Computed values

crystal & symmetry & case & theory & volume [Å³/atom] \\
\hline
FeNiTe$_{2}$ & P$\bar{3}$m1 & (10$\bar{1}$0) in-plane biaxial strain of -1.5% & DFT (LDA) & 16.8 \\
GeSn7 & P-43m & -1.6% uniaxial strain along [110] & DFT-PBEsol & 32.8 \\